Simulation summary

compound & case & theory & kinetic energy of the AlF along the normal (at 10.34 fs) [eV] & kinetic energy of the AlF along the normal (at 25.31 fs) [eV] & kinetic energy of the AlF along the normal (at 43.96 fs) [eV] & kinetic energy of the AlF along the normal (at 69.39 fs) [eV] & kinetic energy of the AlF along the normal (at 102.06 fs) [eV] & kinetic energy of the AlF along the normal (at 144.56 fs) [eV] \\
\hline
(110)-oriented aluminum with 8.9 × 10¹⁴ fluorine atoms/cm² added to its bare surface & recoil ejection of AlF from the surface, 6.032 eV outward recoil normal to the surface applied to all of AlF including shared ligands, one trajectory, 7 Al-Al and 1 F-Al bonds to the surface, Al 4.31 Å below the highest atom, A = 0.90 nm², T = 0 K & r²SCAN molecular dynamics & 4.80 & 2.45 & 1.15 & 0.64 & 0.41 & 0.24 \\